First-principles data

rhombohedral ZrTiN<sub>2</sub> in R-3m by r²SCAN -> compression modulus 270 GPa
LiAlH4 in P21/c by PBE0 -> cell volume per atom 8 Å³ per atom
Sm2Au2Cd in P4/mbm by r²SCAN -> cell volume per atom 24 Å³ per atom
hexagonal TiBeGe in P6<sub>3</sub>/mmc by r²SCAN -> r2SCAN electron-phonon resistivity at 300 K in the lowest-resistivity direction 16.57 μΩ-cm, maximum-to-minimum directional resistivity ratio from the r²SCAN functional 1.18, phonon contribution to the resistivity at 77 K (Ziman formula, r2SCAN meta-GGA) 1.71 μΩ-cm, phonon-limited temperature coefficient of resistivity α (r2SCAN, 300 K) 0.413 % per K, r2SCAN Drude scattering time τ at 300 K 33.1 fs, r2SCAN plasma frequency 2.83 eV
Th2AsO5F in P-1 by r2SCAN, of the electrons alone, at long wavelengths -> optical index n 1.921, linear birefringence 0.119
cubic bismuth antimonide in Fm-3m by GGA-PBEsol -> ΔE<sub>f</sub> 0.0 eV/atom
orthorhombic YAlC in Cmcm by r2SCAN+rVV10, from the optical spectrum -> intraband plasma frequency 2.76 eV
monoclinic BaY<sub>2</sub>Si<sub>3</sub>O<sub>10</sub> in P2<sub>1</sub>/m by r²SCAN -> static dielectric constant 10
ZrGeSb in P4/nmm by r2SCAN, from the Fermi surface -> average Drude plasma frequency 4.40 eV
rhombohedral zirconium(III) chloride in R-3c by optB86b-vdW -> ΔE<sub>f</sub> -2.0 eV/atom [lab value: ZrCl3 (phase not stated): formation enthalpy -719.6 kJ/mol]
hexagonal Na<sub>2</sub>LiAs in P6<sub>3</sub>/mmc by r²SCAN -> net magnetization 0.0 μB/atom
cubic ZrTi<sub>3</sub>C<sub>4</sub> in Pm-3m by r²SCAN -> net magnetization 0.0 μB/atom
AgTiF5 in Immm by r²SCAN -> static dielectric constant 18
orthorhombic magnesium germanium nitride in Pmc2<sub>1</sub> by r2SCAN+rVV10 -> net magnetization 0.0 μB/atom
rhombohedral Li<sub>2</sub>BaCu<sub>2</sub>Si<sub>2</sub> in R-3m, wavelength: 633, thickness: 10 by r²SCAN -> polarization contrast in reflectance at 633 nm 43 points
tetragonal LaBiOSe<sub>2</sub> in P4/nmm by r2SCAN+D4 -> net magnetization 0.0 μB/atom
trigonal Hg<sub>3</sub>As<sub>2</sub>O<sub>6</sub> in P312 by r²SCAN -> ρ 8.61 g cm⁻³, E<sub>hull</sub> (compound itself excluded from the hull) 46 meV/atom, cohesive energy of the solid 3.11 eV/atom, DOS at E<sub>F</sub> 0.07 per eV per atom
hexagonal CsW<sub>3</sub>O<sub>9</sub> in P6/mmm by r2SCAN+rVV10 -> net magnetization 0.0 μB/atom
tetragonal In<sub>2</sub>Sn<sub>3</sub>I<sub>2</sub> in P-4m2 by r2SCAN+rVV10 -> cell volume per atom 39 Å³ per atom
monoclinic Li<sub>3</sub>Be<sub>2</sub>I<sub>7</sub> in C2 by r2SCAN+rVV10 -> ρ 3.99 g cm⁻³, cohesive energy of the solid 2.88 eV/atom
triclinic Li<sub>5</sub>CrF<sub>7</sub> in P1 by r2SCAN+U -> cell volume per atom 10 Å³ per atom
cubic AcGaO<sub>3</sub> in Pm-3m by a calculation of effective masses (r2SCAN on HSE06's structure, without spin-orbit coupling) -> ⟨m<sub>h</sub>*⟩ 1.30 m0, DOS effective mass of electrons m<sub>de</sub> 0.28 m0, minimum directional electron effective mass 0.29 m0, electron effective mass in the heaviest direction 0.29 m0, CB to CB+1 separation ΔE at the CBM k-point 0.62 eV, DOS effective mass m<sub>d</sub>* for holes 12.28 m0
rhombohedral Ti<sub>2</sub>WMo<sub>3</sub>Re<sub>4</sub> in R-3m by r2SCAN, for the best-conducting or the mean polarisation -> lowest plasmon energy (best-conducting or mean polarization) 12.68 eV
TlPSe2S in Immm by r²SCAN -> high-frequency dielectric constant 6.99